Simulation summary

formula & case & theory & remark & ¹¹⁵In isotropic hyperfine coupling constant [MHz] & smallest-magnitude eigenvalue of the In-115 hyperfine matrix [MHz] & principal ¹¹⁵In hyperfine coupling constant of intermediate magnitude [MHz] & ¹¹⁵In HFCC (largest-magnitude principal component) [MHz] \\
\hline
InGaZnO$_{4}$ in a low-density amorphous state at 4.75 g/cm³ & In atom (neighbours O at 2.10, 2.11, 2.14, 2.21 and 2.38 Å; nearest metal Zn at 2.75 Å; 5.88 Å from the defect) at an O vacancy holding one H (charge 0; as H on metal; the missing O was bonded to 2 In and 1 Ga; nearest metals Ga at 1.6 Å, In at 2.3 Å, In at 3.2 Å, Ga at 3.3 Å and In at 3.6 Å) & r2SCAN & not checked against measurements; a learned potential made the glass; this method's Ga and In couplings were 30 to 70% too small in two measured radicals; the isotropic part lacks core polarization; this form is never the stable one in HSE06 & 117 & 113 & 114 & 124 \\